Computed values

Task: estimate the r²SCAN+U+rVV10 result for Tl2WOCl5 (I4mm).
Answer: cell volume per atom 25.0 Å³ per atom

Task: estimate the r²SCAN result for VAgSb (vanadium silver antimonide) (P4/nmm).
Answer: cell volume per atom 20.6 Å³ per atom

Task: estimate the r²SCAN+rVV10 result for FrGdSe4 (P4/nbm).
Answer: cell volume per atom 30.2 Å³ per atom

Task: estimate the r²SCAN+rVV10 result for La2BiSbTe2 (P-4m2).
Answer: cell volume per atom 31.9 Å³ per atom

Task: estimate the r²SCAN result for intermetallic TiVPt14 (P4/mmm).
Answer: cell volume per atom 15.1 Å³ per atom

Task: estimate the r²SCAN+U result for Li3VSiO4(CO3) (P21/m).
Answer: cell volume per atom 10.1 Å³ per atom

Task: estimate the r²SCAN+rVV10 result for YSbTe (I4/mmm).
Answer: cell volume per atom 28.1 Å³ per atom

Q: What does r²SCAN+rVV10 give for Ba4AsSe2I (P2/m)?
A: The cell volume per atom is 38.2 Å³ per atom.

Task: estimate the r²SCAN result for Ba2CaAmO6 (barium calcium americium oxide) (P21/c).
Answer: cell volume per atom 16.1 Å³ per atom

Task: estimate the r²SCAN+U result for Tl2MgCrF6 (I4/mmm).
Answer: cell volume per atom 14.3 Å³ per atom

Task: estimate the r²SCAN result for RbCd2GaO4 (rubidium cadmium gallium oxide) (I-42m).
Answer: cell volume per atom 15.4 Å³ per atom

Task: estimate the r²SCAN result for MgZr2C (magnesium zirconium carbide) (P63/mmc).
Answer: cell volume per atom 19.1 Å³ per atom

Task: estimate the r²SCAN result for AcH2F (P63/mmc).
Answer: cell volume per atom 14.8 Å³ per atom

Q: What does r²SCAN give for intermetallic YScFe4 (F-43m)?
A: The cell volume per atom is 15.6 Å³ per atom.

Q: What does r²SCAN give for Nb3Mn3N (niobium manganese nitride) (I41md)?
A: The cell volume per atom is 14.0 Å³ per atom.

Task: estimate the r²SCAN+rVV10 result for BeHCl (Cmc21).
Answer: cell volume per atom 14.2 Å³ per atom

Q: What does r²SCAN give for intermetallic SrAgAl6 (P4/mmm)?
A: The cell volume per atom is 20.7 Å³ per atom.

Q: What does r²SCAN give for BaUNi2As2 (barium uranium nickel arsenide) (P-3m1)?
A: The cell volume per atom is 20.9 Å³ per atom.

Q: What does r²SCAN give for intermetallic CaPd2Zn10 (Fmmm)?
A: The cell volume per atom is 15.7 Å³ per atom.

Q: What does r²SCAN give for LiBaHgF6 (lithium barium mercury fluoride) (P312)?
A: The cell volume per atom is 16.4 Å³ per atom.

Task: estimate the r²SCAN result for ordered Zr2In0.5Al0.5 (C2/m).
Answer: cell volume per atom 21.6 Å³ per atom

Task: estimate the r²SCAN+rVV10 result for TlReBr6 (C2/c).
Answer: cell volume per atom 30.1 Å³ per atom

Q: What does r²SCAN+rVV10 give for intermetallic Na4HgBi2 (R-3m)?
A: The cell volume per atom is 34.8 Å³ per atom.

Q: What does r²SCAN give for intermetallic Ca2Ni2Zn (Immm)?
A: The cell volume per atom is 18.9 Å³ per atom.